Simulation summary

Within B3LYP-D4/C-PCM, the first intermediate in the aqueous oxidation of the Si-H bond of Si(SiH3)(SnH3)(OH)-H (a cluster model of SiGeSn) by peracetic acid (3 further explicit waters, etchant at 1 mol/L, multistep oxidation; at this point: adduct) is found to have an internuclear distance of the scissile Si–H bond to the leaving group of 1.483 Å.
the oxidative addition Cu(acac)(g) + SiH2Cl2(g) → CuH(SiHCl2)(acac)(g) (acac: acetylacetonate) was studied in ωB97X-D3(BJ) (remark: a species has a lower, rearranged form; a species is a high-lying triplet, not what would really form), where its Si···H separation in the product after cleavage of this bond equals 2.82 Å, its MBO of the broken Si–H bond in the product equals 0.03, its distance between the newly bonded Cu and Si atoms in the product equals 2.54 Å, its product Mayer bond order for the newly created Cu–Si bond equals 0.41, its distance between the newly bonded Cu and H atoms in the product equals 1.53 Å and its product Mayer bond order for the newly created Cu–H bond equals 0.85.
Within B3LYP-D4/C-PCM, the second transition state in the aqueous oxidation of the Si-H bond of Si(OSiH3)(SiH3)2-H (a cluster model of silicon's native oxide) by H2O2 with HCl (3 further explicit waters, etchant at 1 mol/L, its parts already together, multistep oxidation; at this point: H-O forms, Si-H breaks, O-O breaks and H transfer) is found to have an internuclear distance of the scissile Si–H bond to the leaving group of 1.579 Å and an imaginary frequency (absolute value) of 523 1/cm.
the transition state of the gas-phase oxidative addition PtCl2(CO) + SiHCl3 → PtH(SiCl3)Cl2(CO) (singlet path) was studied in ωB97X-D3(BJ), where its bond-breaking Si···H distance equals 1.49 Å, its Mayer bond order (MBO) of the Si–H bond being broken equals 0.84, its distance between the Pt and Si atoms of the bond being made equals 2.95 Å, its Mayer's bond order for the nascent platinum-silicon bond equals 0.06, its distance between the Pt and H atoms of the bond being made equals 2.09 Å and its Mayer's bond order for the nascent platinum-hydrogen bond equals 0.11.